First-principles data

1. GaAl3P2Sb2 [R3m]: DFT (r2SCAN) V/N 25 Å³/atom
2. HfSiC₂ [R3m]: SCAN+rVV10 V/N 13 Å³/atom
3. AlBSb2 [P-4m2]: PET-MAD-S 1.6 (machine-learned potential) V/N 24 Å³/atom
4. ordered Na₀.₅Li₀.₅O [P-6m2]: DFT-LDA hole effective mass (harmonic mean over directions) 2.237 m₀, stiffness matrix element C11 22.51 GPa, stiffness matrix element C12 198.2 GPa, stiffness matrix element C13 -5.22 GPa, stiffness matrix element C33 187.9 GPa
5. Ge2Si [I-4m2]: hybrid DFT (HSE06) theoretical band-gap energy 1.0 eV
6. MgHg2Zn2Te5 [R3m]: DFT (r2SCAN) hole effective mass (harmonic mean over directions) 0.154 m₀
7. VMnF₆ [R-3]: DFT (r2SCAN) (remark: not the ground state; doubtful: the run may have ended in a false, metastable or unconverged electronic or spin state) mean density of states in a window of roughly ±0.2 eV centred on E_F 0.856 states/eV per atom, near-E_F spin polarization -56.16 %
8. CaLaIr₂ [Fm-3m]: DFT (PBEsol) (remark: without LO-TO splitting) highest optical phonon frequency at Γ 220 cm-1
9. Ti₂InN [R-3m]: DFT (r2SCAN) mean density of states in a window of roughly ±0.2 eV centred on E_F 0.598 states/eV per atom, mean carrier speed at the Fermi energy 2.625 10⁵ m/s, intraband plasma frequency ω_p (isotropic average) 3.362 eV, intraband plasma energy for polarisation parallel to the c axis 3.593 eV, bulk resistivity × MFP, c direction 13.58 10⁻¹⁶ Ω m²
10. CsKH₂S₂ [Pm], +2% biaxial strain in the (100) plane: DFT (r2SCAN) ε(0) 9
11. TaAu [P4/mmm], 3 + 3 superlattice: DFT (r2SCAN) density ρ 17.84 g/cc, mean distance to the closest neighbouring atom 2.840 Å, a 3.389 Å, cell length c 9.190 Å, average distance between Ta and its 8 nearest neighbours 2.838 Å, average distance between Au and its 8 nearest neighbours 2.850 Å
12. Zn2Ga3AlO8 [R-3m], +1.5% biaxial strain in the (0001) plane: DFT (PBEsol) softest optical mode frequency at q = 0 (negative if unstable) 131.3 cm-1, average high-frequency dielectric constant 4.102, n_∞ (orientational average) 2.025, refractive index difference n_e − n_o -0.038